First-principles data

We ran PBEsol on the band of the bend of OH bonded to Si (mixed with the motion of the slab's own bonds; the lower in wavenumber of 2 such; 2 modes per cell) at the reacting site after the step O-SiMe3* + ZrCl4 → O-ZrCl3* + SiMe3Cl (earlier: SiMe3(NMe2) binds at O-H and loses NMe2 as HNMe2) on (101) surface of α-cristobalite SiO2 with 4.9 Q³ silanols/nm² (in-plane cell area of 1.6 nm²) (remark: not checked against measurements; the product may have lower forms; less sure, as it couples to atoms that were held) and found that its integrated IR absorption intensity per cell, polarised along the surface normal is 100 km/mol.
When an O atom (bonded to 3 In; 3.92 Å from the defect) at interstitial H (charge +1; as a hydroxyl; nearest metals In at 2.6 Å, In at 2.6 Å, In at 2.9 Å, In at 3.4 Å and In at 3.5 Å) in amorphous In-Zn-O with In:Zn = 2:1 is calculated with HSE06 on r2SCAN geometries (remark: such values missed their lab check; a learned potential made the glass), the C_Q(¹⁷O) is 4.49 MHz.
We ran PBE0-D3(BJ)//ωB97X-D3(BJ) on the gas-phase reaction WCl3I3 + HI → WCl2I4 + HCl (remark: the same calculation in ωB97M-V missed its lab check on transition metals' reaction enthalpies) and found that its ΔrH(298 K) is -0.9 kJ/mol.
We ran r²SCAN on N on S's site in 2H-MoS2 (P63/mmc) (2H polytype, at the measured lattice, charge -1, C3v symmetry, local vibrational mode: the 2nd highest of 3, 2-fold degenerate) and found that its KE(defect N)/KE(mode) is 0.92, its kinetic energy fraction of the mode localized on the larger contributor of the 2 Mo neighbors at 2.02 Å from the defect N is 0.02 and its mode KE fraction on one Mo at 2.02 Å from defect N (lower of 2 values) is 0.02.
When the Y_C defect in C (No. 227) (total magnetic moment 0 μB for q = +1 and 1 μB for q = 0) is calculated with DD-r2SCAN (remark: the spin is unsure; may be a broken-symmetry spin state; such values missed their lab check), the vertical emission energy for recombination of a conduction band electron with the defect in charge state +1 is 4.08 eV, the vertical excitation energy from the defect level to the CBM, initial charge state 0 is 4.29 eV, the vertical emission energy for recombination of a valence band hole with the defect in charge state 0 is 1.29 eV and the vertical optical ionization energy, hole to the valence band, initial charge state +1 is 1.50 eV.
We ran r²SCAN on cleavage on the (10-11) plane of Hf (P63/mmc) (cut between atomic planes 2.02 Å apart) (remark: r2SCAN probably overstates the clean faces' magnetism) and found that its cleavage stress σ at an opening of 0.15 Å (unrelaxed) is 9.38 GPa, its cleavage stress σ at an opening of 0.3 Å (unrelaxed) is 15.2 GPa, its cleavage stress σ at an opening of 0.45 Å (unrelaxed) is 17.8 GPa, its cleavage stress σ at an opening of 0.6 Å (unrelaxed) is 18.3 GPa, its cleavage stress σ at an opening of 0.8 Å (unrelaxed) is 18.2 GPa and its cleavage stress σ at an opening of 1.05 Å (unrelaxed) is 17.8 GPa.
When the metathesis reaction Pt(CH2CHCH2)2 + Ga(CH3)3 → Pt(CH2CHCH2)(CH3) + Ga(CH2CHCH2)(CH3)2 in the gas phase is calculated with r2SCAN-D4//ωB97X-D3(BJ) (remark: not checked against measurements), the ΔrH(298 K) is 120.6 kJ/mol.
We ran r2SCAN+rVV10 on the reaction Ga(tfac)* + F* + Htfac(g) → Ga(tfac)2* + HF(g) (tfac = trifluoroacetylacetonate) at a top Ga atom (originally bonded to 5 F) on fivefold site of GaF3(01-12) (surface area of 2.01 nm² per cell) (remark: not checked against measurements; a state may be metastable) and found that its ΔE of ligand uptake is 0.52 eV.
We ran rev-vdW-DF2 on oxygen-assisted abstraction CH3CH2OH* + O* → CH3CH2O* + OH* on Ru(0001) precovered with 9.8 O per nm² (in-plane cell area 1.02 nm²) (remark: this method missed its lab check on clean surfaces' barriers) and found that its reverse Ea relative to isolated adsorbed products is 0.14 eV and its ΔETS relative to the clean surface (gas-phase reference for both) is 0.49 eV.
We ran LDA on wurtzite AlN with Be on 8.33% of the cation sites and Si on 8.33% of the cation sites (stress-free, one quasi-random Al40Be4Si4N48 cell, lowest unconstrained path found for polarization reversal in 48 formula units) (remark: not checked against measurements) and found that its ferroelectric switching barrier is 80.2 meV per formula unit.
We ran r2SCAN+rVV10 on the etch step (*As)(*AsCl)(*Cl)2InCl → the surface without it + InCl3(g) (InCl3 leaving; once the site has reacted with 3 Cl2) on bare InAs(110) (1.57 nm² cell) (remark: not checked against measurements) and found that its reaction energy including product desorption is 1.32 eV.
We ran HSE06 on the Ag_Si defect in 4H-SiC (4H polytype, charge -2, spin 1/2, on the hexagonal site of Si, about C1 symmetry, nucleus: Si with 4 C at 1.81 to 1.90 Å, 1.81 Å from the atom with the most spin, mean of 2 alike) and found that its net spin within the atom's Voronoi cell is 0.003 electrons, its local s-channel spin population (PAW-sphere projection) is -0.002 electrons, its p-orbital spin population in the atom's PAW sphere is -0.004 electrons and its d-projected spin magnetization within the atom's PAW sphere is 0.005 electrons.
When the Cl_O-Nb_Zr associate in monoclinic ZrO2 (charge 0, spin 1, on the O site with 3 Zr at a mean 2.09 Å, about C1 symmetry, nucleus: O with 1 Nb at 2.11 Å and 3 Zr at 2.14 to 2.26 Å, 2.11 Å from the atom with the most spin) is calculated with DD-PBE0 on HSE06 geometries, the ¹⁷O isotropic hyperfine coupling constant is -0.03 MHz, the electron–nuclear dipolar coupling constant T for ¹⁷O (A∥ = A_iso + 2T) is -2.80 MHz, the ¹⁷O quadrupole coupling constant is -0.86 MHz and the net spin within the atom's Voronoi cell is 0.081 electrons.
When one He atom in amorphous MgSiO3 (at one cell's bottleneck, in a ring of 1 Mg, 4 Si and 5 O atoms, centred 1.71 Å from the nearest atom of the undisturbed glass, closest contact He to O 2.12 Å) is calculated with r2SCAN+rVV10 (remark: not checked against measurements; a learned potential made the glass), the bottleneck energy of the easiest permeation path through the glass, relative to the permeant in vacuum is 0.99 eV, the energy barrier for diffusion along the easiest path through the glass (highest point minus lowest-energy site) is 0.96 eV and the ZPVE contribution to the permeation energy barrier is 0.07 eV.
When the band of the Si-N stretch of NH2 bonded to Si (mixed with the antisymmetric Si-N stretch of NH bonded to two Si; 4 modes per cell) at the reacting site before the step N-H* + Hf(NMe2)4 → N-Hf(NMe2)3* + HNMe2 on β-phase Si3N4 (10-10) surface with areal densities of 4.5 NH2/nm² and 4.5 NH/nm² (in-plane cell area of 1.3 nm²) is calculated with r2SCAN+rVV10 (remark: not checked against measurements), the integrated IR absorption intensity per cell, polarised along the surface normal is 140 km/mol.
We ran PBEsol on (0001) cleavage through a layer of substitutional Cr on Co sites in Co (No. 194) (Γ_Cr = 4.78 nm⁻² (1 per 4 primitive 2D cells), cell charge q = 0, cleaved between atomic planes spaced by 1.98 Å) (remark: not checked against measurements) and found that its relaxed work of separation W_sep (both surfaces combined) is 5.25 J/m².
We ran G0W0@ωB97X-D3(BJ)//ωB97X-D3(BJ) on gaseous SiMeBr3 (name: tribromo(methyl)silane) and found that its electron binding energy of occupied level 1, numbered downward from the highest with degenerate levels taken together is 10.6 eV, its electron binding energy of occupied level 2, numbered downward from the highest with degenerate levels taken together is 11.0 eV, its electron binding energy of occupied level 3, numbered downward from the highest with degenerate levels taken together is 11.1 eV, its electron binding energy of occupied level 4, numbered downward from the highest with degenerate levels taken together is 11.6 eV, its electron binding energy of occupied level 5, numbered downward from the highest with degenerate levels taken together is 13.3 eV and its electron binding energy of occupied level 6, numbered downward from the highest with degenerate levels taken together is 15.3 eV.
We ran HSE06 ΔSCF on r2SCAN+rVV10 geometries on a C atom (bonded to 2 F and C, and to O of the surface) of intact adsorbed hexafluorobutadiene on bare m-HfO2(-111) surface (θ = 0.76 nm⁻²) (remark: not checked against measurements; at best metastable, as a reacted form is lower) and found that its C 1s core-electron binding energy shift (ΔCEBE) relative to C bound to 2 F and C in an isolated C4F6 molecule is 0.46 eV.
When Sb at the Cu(111)/Ru(0001) coincidence interface (Γ = 1/0.72 atoms/nm², 13:12 interface supercell, twisted by 16.1°, Ru lattice strained -2.7% and -2.7%) is calculated with r²SCAN (remark: this method missed its lab check; an idealized interface, with no sites tried inside the Ru; the conductor would break within itself first), the solute-induced change in the work of separation per solute atom in the Rice-Wang model, solute on the Cu side after fracture (negative = embrittling) is -1.46 eV and the change in work of separation per unit area (solute on the Cu fracture surface) is -0.33 J/m².
When P substituting for In near the pseudomorphic In0.5Ga0.5As/InP(001) interface (InP side of interface 1, depth 3.8 Å, 4 P first neighbours) is calculated with HSE06 (remark: one site in one model), the integrated spin density in charge state +2 is 0.00 μ_B, the nearest-neighbour distance of the P atom (P–P), q = +2 is 2.253 Å and the IAO charge of the P atom, charge state +2 is 0.47 e.
When an MFM capacitor at V = 0 (film: Pca21 HfO2 (001), both electrodes: W (110)) (8 cation planes thick, bcc W strained to fit the film, abrupt single-domain model, polarization counted from cubic fluorite, with 1/2 H added for each outermost cation at its top interface, at the top electrode) is calculated with r2SCAN+rVV10 (remark: this method missed its lab check; includes any change in the interface's bonding), the change in electron Schottky barrier height on polarization reversal (P away from minus toward the electrode) is -0.16 eV and the eff. screening length is -0.012 Å.
We ran HSE06 on r2SCAN geometries on an In atom (bonded to 6 O; 3.67 Å from the defect) at an O vacancy holding one H (charge +1; as H on metal; the missing O was bonded to 1 In and 3 Zn; nearest metals Zn at 1.7 Å, In at 1.9 Å, Zn at 2.2 Å, Zn at 2.7 Å and In at 3.3 Å) in amorphous In-Zn-O with In:Zn = 1:2 (remark: such values missed their lab check, which had only other elements; a learned potential made the glass; the sign means little, as η is near 1) and found that its ¹¹⁵In quadrupolar coupling constant C_Q is -110 MHz.
We ran B2GP-PLYP-D3(BJ)//ωB97X-D3(BJ) on the gas-phase dissociative ionization e⁻ + CoH(cod) → Co(cod)⁺ + H + 2 e⁻ (cod: 1,5-cyclooctadiene) (remark: not checked against measurements; the double hybrid and the other functionals disagree; a ground state's spin is unsure; spin-contaminated; an electronic state is unsure) and found that its thermochemical reaction threshold ΔE(0 K) is 7.16 eV.
We ran DD-PBE0 on HSE06 geometries on the N_O-V_Al associate in theta-Al2O3 (charge -2, spin 1, on the Al site with 4 O at a mean 1.77 Å and the O site with 3 Al at a mean 1.83 Å, about Cs symmetry, nucleus: N with 2 Al at 1.93 Å, part of the defect and with the most spin) and found that its a_iso(¹⁴N) is 28.6 MHz, its axial part b of the ¹⁴N hyperfine interaction (A∥ = a_iso + 2b) is -21.4 MHz, its e²Qq/h (¹⁴N) is -6.43 MHz and its net spin within the atom's Voronoi cell is 1.774 electrons.